Crystal; Space group; Case; Functional; Result
chromium thiophosphate (CrPS4); C2/m, #12; -; hybrid DFT (HSE06); magnetic moment per atom 0.5 μB per atom
ordered Sc0.5Al0.5N; R-3m, #166; (10-10) in-plane biaxial strain of -1%; rev-vdW-DF2; "hole conductivity effective mass (directional harmonic mean) 0.480 mₑ; energy relative to the unstrained structure 3.208 meV atom⁻¹; mean biaxial stress (tension positive) -5.205 GPa"